formula	system	method	remark	result
clean W(110) surface	reaction [C4H9S]* + Zr(NMe2)4 → NMe2* + [C4H9S]Zr(NMe2)3 (Zr(NMe2)4 = tetrakis(dimethylamido)zirconium) at a full inhibitor layer of butanethiol (bound by BuSH → C4H9S* + ½ H2; 6.1 per nm²), 1.48 nm² cell	optB88-vdW//r²SCAN+rVV10	not checked against measurements; an inhibitor lifts off the surface, over an unknown barrier; from a constrained structure, not a true saddle	ΔE‡ relative to the separated reactants 7.21 eV; barrier height measured from the adsorbed state 7.89 eV
clean Ru(0001) surface	reaction Ru(tmm)(CO)3 → Ru(tmm)(CO)2* + CO* (Ru(tmm)(CO)3 = tricarbonyl(trimethylenemethane)ruthenium) at a full inhibitor layer of p-toluidine (bound by toluidine → C7H8N* + ½ H2; 1.9 per nm²), 1.57 nm² cell	optB88-vdW//r²SCAN+rVV10	not checked against measurements; from a constrained structure, not a true saddle; the inhibitors move aside, over an unknown barrier; the top may be a constrained point on the way into the layer	ΔE‡ relative to the separated reactants 0.27 eV; E_TS(inhibited) − E_TS(uninhibited), each at its best site 3.42 eV
amorphous SiO2 with 4.1 OH per nm²	reaction O-[C3H9Si]* + ZrCp(NMe2)3 → O-Zr(C5H5)(NMe2)2* + [C3H9Si]NMe2 (ZrCp(NMe2)3 = (cyclopentadienyl)tris(dimethylamido)zirconium) at a full inhibitor layer of (dimethylamino)trimethylsilane (bound by SiMe3(NMe2) + H* → SiC3H9* + C2H7N; 2.8 per nm²), less one molecule per cell,, 1.45 nm² cell	rev-vdW-DF2//r²SCAN+rVV10	not checked against measurements; a higher saddle may lie on the way; from a constrained structure, not a true saddle; one patch of a glass that a learned potential made; the slab has a lower form	ΔE‡ relative to the separated reactants 2.20 eV; barrier height measured from the adsorbed state 2.89 eV
a-HfO2 with a surface OH coverage of 6.7 per nm²	reaction O-H* + HfCp(NMe2)3 → O-Hf(C5H5)(NMe2)2* + HNMe2 (HfCp(NMe2)3 = (cyclopentadienyl)tris(dimethylamido)hafnium) at a full inhibitor layer of octylphosphonic acid (bound by OctPO3H2 + OH* → PC8H17O3* + H* + H2O; 5.0 per nm²), 1.19 nm² cell	ωB97M-V//r²SCAN+rVV10	not checked against measurements; a structure isn't fully relaxed; from a constrained structure, not a true saddle; one patch of a glass that a learned potential made; the reference layer relaxed to a lower form	ΔE‡ relative to the separated reactants 16.64 eV; barrier height measured from the adsorbed state 17.37 eV; E_TS(inhibited) − E_TS(uninhibited), each at its best site 18.45 eV
bare Cu(111)	reaction [C4H10Si]H* + Ru(EtCp)2 → [C4H10Si]Ru(EtCp)* + EtCpH (Ru(EtCp)2 = bis(ethylcyclopentadienyl)ruthenium) at a full inhibitor layer of butylsilane (bound by SiH3(nBu) → SiC4H11* + ½ H2; 6.1 per nm²), less one molecule per cell,, 1.48 nm² cell	optB88-vdW//r²SCAN+rVV10	not checked against measurements; from a constrained structure, not a true saddle; its electronic state is in doubt	ΔE‡ relative to the separated reactants 5.10 eV; barrier height measured from the adsorbed state 6.23 eV
TiN(111) with a full layer of O in the places of the next N, and H on one O in three, carrying the product of O-H* + MoOF4 → O-MoOF3* + HF	reaction MoOF3* + H2 → MoHOF2* + HF, 0.93 nm² cell	rev-vdW-DF2//r²SCAN+rVV10	not checked against measurements; the reference surface relaxed to a lower form	ΔE‡ relative to the separated reactants 1.18 eV; adsorbed-product state energy with respect to the isolated reactants 0.90 eV; overall energy change of reaction from isolated reactants to isolated products 1.12 eV; desorption energy of the gaseous by-product 0.21 eV